{"compound": "YBiO2Cl2", "space_group": "P4mm", "method": "r²SCAN+rVV10", "net magnetic moment μ [μB/atom]": 0.00}
{"compound": "monoclinic Th2IBrCl6", "space_group": "C2", "method": "r²SCAN+rVV10", "net magnetic moment μ [μB/atom]": 0.00}
{"compound": "orthorhombic MgCaSr2Si2", "space_group": "Pccm", "method": "r2SCAN meta-GGA", "net magnetic moment μ [μB/atom]": 0.00}
{"compound": "trigonal BeMgSiC2", "space_group": "P3m1", "method": "HSEsol", "net magnetic moment μ [μB/atom]": 0.00}
{"compound": "Li3Tm2Ir", "space_group": "P4/mmm", "method": "DFT (PBE)", "remark": "4f moments left out", "net magnetic moment μ [μB/atom]": 0.00}
{"compound": "RbCaCl3", "space_group": "Pnma", "method": "DFT (PBE)", "net magnetic moment μ [μB/atom]": 0.00}
{"compound": "rhombohedral Rh5Mn3Sb2", "space_group": "R-3m", "method": "r2SCAN meta-GGA", "net magnetic moment μ [μB/atom]": 1.59}
{"compound": "Lu6Co6Ni16Al", "space_group": "P3m1", "method": "r2SCAN meta-GGA", "remark": "the magnetic order is undecided", "net magnetic moment μ [μB/atom]": 0.00}
{"compound": "rhombohedral Al2BiNaO6", "space_group": "R3", "method": "r2SCAN meta-GGA", "net magnetic moment μ [μB/atom]": 0.00}
{"compound": "tetragonal TiLa2BaS5", "space_group": "I4/mcm", "method": "DFT (PBE)", "net magnetic moment μ [μB/atom]": 0.00}
{"compound": "tetragonal TaYKCsO5", "space_group": "P4/nmm", "method": "r2SCAN meta-GGA", "net magnetic moment μ [μB/atom]": 0.00}
{"compound": "orthorhombic VSeBr", "space_group": "Pmmn", "method": "r2SCAN meta-GGA", "remark": "the magnetic order is undecided", "net magnetic moment μ [μB/atom]": 0.67}
{"compound": "Gd2Y3P4", "space_group": "P-3m1", "method": "r²SCAN+rVV10", "remark": "the magnetic order is undecided", "net magnetic moment μ [μB/atom]": 0.00}
{"compound": "monoclinic TiCrF5", "space_group": "C2/c", "experimental value": "saturation moment per atom = 0.254 μB (spontaneous, extrapolated to 0 K)", "method": "r²SCAN+U+rVV10", "net magnetic moment μ [μB/atom]": 0.00}
{"compound": "monoclinic Fe2Ge2O7", "space_group": "C2/m", "method": "r2SCAN meta-GGA", "net magnetic moment μ [μB/atom]": 0.00}
{"compound": "kalsilite (AlKSiO4)", "space_group": "P63", "method": "HSE06 hybrid DFT", "net magnetic moment μ [μB/atom]": 0.00}